Computed values

At the TASK level, Hg3Mg2SeSTe3 in C222_1 shows an electron band mass of 0.15 m0.
According to rev-vdW-DF2, WSSe in P3m1 (+0.75% biaxial strain in the (0001) plane) has an electron band mass of 0.43 m0.
At the SCAN level, Bi2O3 in P-421c (+1% biaxial strain in the (001) plane) shows an electron band mass of 0.35 m0.
According to TASK, chalcopyrite-type CuPN2 ((100) plane strained biaxially by -0.8%) has an electron band mass of 0.39 m0.